RuI₂(CO)⁺ → I⁺ + RuI(CO) in the gas phase
functional: ωB97M-V//ωB97X-D3(BJ)
remark: not checked against measurements; includes a large, rough spin-orbit shift; a ground state's spin is unsure
dissociation energy at 0 K: 3.90 eV

an N dangling bond (backed by two Ga and one Al) near the interface of Si3N4 on the polar faces of Al0.25Ga0.75N, 0.8 Å into the Al0.25Ga0.75N from interface 2, the N face, (000-1), of Al0.25Ga0.75N against Si3N4, total charge 0, reaction: N• + H2 → N-H + H
functional: RPBE
remark: one path at one site in one model; the released atom ends up bonded, not free; more than one step, with one saddle converged; not checked against measurements
forward barrier: 0.30 eV
reverse barrier: 0.91 eV

a 4-atom Mo cluster on W(110), lowest form found, unreacted with the surface
functional: DFT (PBEsol)
remark: the same calculation in r2SCAN+rVV10 missed its lab check
binding energy per atom against isolated adatoms (positive if bound): 0.37 eV
energy to detach one atom as an isolated adatom: 0.79 eV
energy per atom relative to the bulk metal: 0.54 eV
binding energy per atom against free atoms (positive if bound): 6.58 eV
energy to split into adsorbed clusters of 2 and 2 atoms: 0.89 eV

AlN (P6₃mc), B4 structure, equitriaxial tension
functional: DFT (PBEsol)
remark: not checked against measurements; the crystal gives way abruptly
ideal hydrostatic tensile strength (first peak of the true stress): 35.5 GPa
engineering mean linear strain at the peak stress: 14 %

layer of P adatoms on the (111) surface of Rh, slab cell with a surface area of 1.01 nm²
functional: r2SCAN+rVV10//rev-vdW-DF2
remark: the slab's lower magnetic state isn't used
mean formation energy per adsorbate (1.0 per nm², against PH3(g) and H2(g)): -2.42 eV
mean formation energy per adsorbate (4.0 per nm², against PH3(g) and H2(g)): -2.37 eV
mean formation energy per adsorbate (6.0 per nm², against PH3(g) and H2(g)): -2.30 eV
mean formation energy per adsorbate (7.9 per nm², against PH3(g) and H2(g)): -2.13 eV
mean formation energy per adsorbate (9.9 per nm², against PH3(g) and H2(g)): -1.82 eV
mean formation energy per adsorbate (11.9 per nm², against PH3(g) and H2(g)): -1.51 eV

TaC (Fm3̄m), Si atom occupying a C lattice site, rich limits from the elemental reference phases or the onset of spontaneous vacancy formation, neglecting secondary compound phases
functional: optB86b-vdW on r2SCAN geometries
remark: not checked against measurements
solution energy (Ta-rich, Si from bulk Si): 3.32 eV
solution energy (C-rich, Si from bulk Si): 3.91 eV

amorphous mixed oxide of indium, gallium and zinc in the atomic proportions 4:1:1, In atom (bonded to 5 O; to 4 O without the defect; 3.73 Å from the defect) at an O vacancy holding one H (charge +1; as H on metal; the missing O was bonded to 4 In; nearest metals In at 2.0 Å, In at 2.1 Å, In at 2.2 Å, In at 2.8 Å and In at 3.7 Å)
functional: HSE06 on r2SCAN geometries
remark: such values missed their lab check, which had only other elements; a learned potential made the glass
quadrupole coupling C_Q of ¹¹⁵In: 221 MHz

the gas-phase dissociative electron attachment e⁻ + NHBr2 → NBr2 + H⁻
functional: CCSD(T)//ωB97X-D3(BJ)
remark: not checked against measurements
thermochemical threshold energy at 0 K: 2.78 eV

graphite(0001), one impact of a neutral 42 eV Ar atom, incident along the normal, on a line that passes 0.08 Å from C at the top and 1.36 Å from C at the top, slab at 0 K, at the moment of the greatest force on the projectile
functional: r2SCAN+rVV10 on r2SCAN geometries
remark: not checked against measurements; one trajectory, not a mean
potential energy (relative to the slab at rest and the projectile far away): 20.04 eV

amorphous In2O3, In atom (bonded to 5 O; 3.94 Å from the defect) at an O vacancy holding one H (charge +1; as H on metal; the missing O was bonded to 3 In; nearest metals In at 1.6 Å, In at 2.2 Å, In at 2.4 Å, In at 3.1 Å and In at 3.8 Å)
functional: LAK on r2SCAN geometries
remark: such values missed their lab check, which had only other elements; a learned potential made the glass; includes a lasting rearrangement of the glass
quadrupole coupling C_Q of ¹¹⁵In: 271 MHz

gas-phase dissociation InCl2(OMe)⁺ → InCl2 + OCH3⁺ (rearranged)
functional: ωB97M-V//ωB97X-D3(BJ)
remark: not checked against measurements
dissociation energy at 0 K: 0.51 eV

the reaction AlH(CH3)2F* + TiF3* → Ti(CH3)F3* + AlH(CH3)F* on Al-terminated γ-TiAl(110)
functional: harmonic transition-state theory on optB88-vdW//rev-vdW-DF2
remark: the same calculation in rev-vdW-DF2 missed its lab check on barriers; the barrier may be too low, as DFT didn't follow the whole path
log10 of the forward rate constant in s⁻¹ (200 °C, per site at unit coverages): 5.5
log10 of the forward rate constant in s⁻¹ (300 °C, per site at unit coverages): 6.4
log10 of the forward rate constant in s⁻¹ (400 °C, per site at unit coverages): 7.0
log10 of the backward rate constant in s⁻¹ (300 °C, per site at unit coverages): 2.7